Simulation summary

Compound, Symmetry, System, Method, Calculated energy band gap [eV]
WCrO3, R-3c, -, DFT-LDA, 0.00
Au2RbAs, Cmcm, in the unit cell of CsAu2As, SCAN, 0.84